{"compound": "PdNi3Si4", "space_group": "P21/m", "system": "(010) surface, 5.1 Å film", "method": "PET-OMat-S (machine-learned potential)", "γ_surf [J/m²]": 1.46}
{"compound": "monoclinic W2MoS5Te", "space_group": "Cm", "method": "PBE+D3(BJ)", "average interlayer distance d [Å]": 6.283}
{"compound": "trigonal GaAlNAs", "space_group": "P3m1", "system": "(11-20) facet, 3.6 Å thick film", "method": "PBEsol", "ionization potential [eV]": 5.52}
{"compound": "PtNiAl3", "space_group": "P3m1", "system": "(11-20) surface, 4.1 Å film", "method": "PBE", "avg. NN distance rNN [Å]": 2.492, "slab thickness between the outermost nuclei [Å]": 2.176, "minimum interatomic distance [Å]": 2.476}
{"compound": "PbTiSe3", "space_group": "R3m", "method": "PBEsol", "DOS near EF (about ±0.4 eV) [states/eV per atom]": 0.449}
{"compound": "trigonal In3P2As", "space_group": "P-3m1", "method": "LDA", "DOS near EF (about ±0.4 eV) [states/eV per atom]": 0.461}
{"compound": "KBe2BO3F2", "space_group": "R32", "system": "neutral F vacancy, 36-atom cell", "method": "PBEsol", "total magnetization of the cell [μB]": 1, "maximum atom-resolved spin moment [μB]": 0.153}
{"compound": "Cu3Au-type PtCu3", "system": "(111) facet, 4.3 Å thick film", "method": "PBEsol", "work function Φ [eV]": 5.17}